DFT results

Compound, Space group, System, Theory, Remark, Result
ScAl2Si2, P-3m1, "Mn substituting for Sc, 7.14% Mn", BEEF-vdW, -, spin polarization ratio near the Fermi energy -4.84 %; cell spin magnetic moment 3.914 μ_B; largest local spin magnetic moment μ_spin 3.753 μ_B
As1 Ba1 Mn2 P1, #107, "Al_Mn defect, 1 in 10", r2SCAN+rVV10, -, spin polarization ratio near the Fermi energy -29.60 %; cell spin magnetic moment 40.73 μ_B; largest local spin magnetic moment μ_spin 4.167 μ_B
Ge2 Mn1 Sc2, #127, "(100)-oriented surface, 6.5 Å film", r2SCAN+rVV10, not the ground state; doubtful, spin polarization ratio near the Fermi energy -9.67 %
CoNi2Cu5, R3m, "(11-20) surface, 3.7 Å film", PBEsol, -, spin polarization ratio near the Fermi energy -68.18 %; largest local spin magnetic moment μ_spin 1.926 μ_B
NiCu5, P-3m1, "(11-20) surface, 3.8 Å film", r2SCAN+rVV10, -, spin polarization ratio near the Fermi energy -26.24 %; largest local spin magnetic moment μ_spin 0.731 μ_B
TiBr2Cl, Ama2, -, r2SCAN+D3(BJ), doubtful, spin polarization ratio near the Fermi energy 25.20 %
Bi1 Cu4 Mg1, #216, "Mn_Cu defect, 1 in 16", BLYP, -, spin polarization ratio near the Fermi energy -8.81 %; cell spin magnetic moment 3.79 μ_B; largest local spin magnetic moment μ_spin 3.699 μ_B
Ga6 Mn5, #71, "(001)-oriented surface, 5.9 Å film", HSE06, doubtful, spin polarization ratio near the Fermi energy -34.04 %
Ag1 Co3 Cu2, #156, "(11-20)-oriented surface, 3.8 Å film", HSE06, doubtful, spin polarization ratio near the Fermi energy -0.89 %
cobalt metal (Co), #166, "(0001)-oriented surface, 14.7 Å film", LDA, doubtful, spin polarization ratio near the Fermi energy -67.73 %
rock salt gadolinium monophosphide, -, "(110)-oriented surface, 10.0 Å film", LDA (VWN), doubtful, spin polarization ratio near the Fermi energy 3.55 %
Te8 V1 Zr3, #166, "two-dimensional structure, 2 layers", r2SCAN+D3(BJ), "doubtful: the cells may be in different spin or electronic states, so their differences needn't come from the stated change", spin polarization ratio near the Fermi energy 65.10 %; largest local spin magnetic moment μ_spin 1.984 μ_B
Ba2 O6 Ta1 Ti1, #225, "Mo_Ta defect, 1 in 4", r2SCAN, doubtful, spin polarization ratio near the Fermi energy 13.52 %; cell spin magnetic moment 4.298 μ_B
Al3 Co2 Zn1, #123, "(110)-oriented surface, 6.1 Å film", r2SCAN, doubtful, spin polarization ratio near the Fermi energy -6.13 %
full-Heusler MnCu2In, -, "(110)-oriented surface, 8.6 Å film", PBEsol, doubtful, spin polarization ratio near the Fermi energy -20.22 %
V3Rh5, Amm2, "neutral Rh vacancy (site 2 of 3), 32-atom cell", r2SCAN+D3(BJ)-ATM, -, spin polarization ratio near the Fermi energy 7.20 %; largest local spin magnetic moment μ_spin 1.389 μ_B
Ca2 Co1 N2 Ni1, #47, "He_i^0 defect, 24-atom cell", PBEsol, doubtful, spin polarization ratio near the Fermi energy 0.50 %; cell spin magnetic moment 0.716 μ_B; largest local spin magnetic moment μ_spin 0.974 μ_B
paramelaconite (Cu4O3), -, "Mo_Cu defect (2-fold site), 1 in 16", r2SCAN, "doubtful: the cells may be in different spin or electronic states, so their differences needn't come from the stated change", spin polarization ratio near the Fermi energy -20.02 %; cell spin magnetic moment 8.922 μ_B
Co1 Ir1 O6 Pb1, #149, "Co_i^0 defect, 27-atom cell", r2SCAN, -, spin polarization ratio near the Fermi energy -1.32 %; cell spin magnetic moment 4.077 μ_B; largest local spin magnetic moment μ_spin 0.606 μ_B
Fe2Al, I41/amd, "(110) surface, 3.8 Å film", HSE06, doubtful, spin polarization ratio near the Fermi energy 35.47 %
BaScV2O8, P-3m1, -, r2SCAN, -, spin polarization ratio near the Fermi energy -51.84 %; largest local spin magnetic moment μ_spin 0.147 μ_B
dicobalt germanide (Co2Ge), #62, "(100)-oriented surface, 4.9 Å film", r2SCAN, doubtful, spin polarization ratio near the Fermi energy -32.05 %
Al1 Co1 Mn1 Pt1, #216, "(110)-oriented surface, 8.4 Å film", PBEsol, doubtful, spin polarization ratio near the Fermi energy -11.63 %
Al3 Fe4 Si1, #123, "(110)-oriented surface, 4.0 Å film", PBEsol, doubtful, spin polarization ratio near the Fermi energy -43.09 %
cubic perovskite BaMoO3, -, "Mn_Mo defect, 1 in 8", AM05, doubtful, spin polarization ratio near the Fermi energy 12.59 %
Co7 Fe1, #187, "(11-20)-oriented surface, 6.1 Å film", HISS, -, spin polarization ratio near the Fermi energy 62.82 %; largest local spin magnetic moment μ_spin 3.372 μ_B
Ga2 Ni1 Rh3, #164, "(11-20)-oriented surface, 6.3 Å film", r2SCAN, -, spin polarization ratio near the Fermi energy -29.20 %; largest local spin magnetic moment μ_spin 1.122 μ_B
Ti3CoS6, R-3, "neutral Ti vacancy (site 1 of 2), 30-atom cell", HSE06, doubtful, spin polarization ratio near the Fermi energy 34.75 %; cell spin magnetic moment 3.818 μ_B
N16 Ru1 Sc15, #229, -, LDA, doubtful: the smearing may have much effect on the result, spin polarization ratio near the Fermi energy -9.48 %; largest local spin magnetic moment μ_spin 0.331 μ_B
Co1 Ni1 Si2 Yb1, #22, -, TM, 4f moments left out, spin polarization ratio near the Fermi energy 14.12 %; largest local spin magnetic moment μ_spin 0.372 μ_B
In1 Ni2 U2, #127, "Al_In defect, 1 in 6", HSE06, "doubtful: the average over energy may be far from the value at the Fermi level itself, and can even change the other way", spin polarization ratio near the Fermi energy -0.78 %
Br6 Li2 Ru1, #162, -, r2SCAN+D3(BJ)-ATM, -, spin polarization ratio near the Fermi energy -100 %; largest local spin magnetic moment μ_spin 1.437 μ_B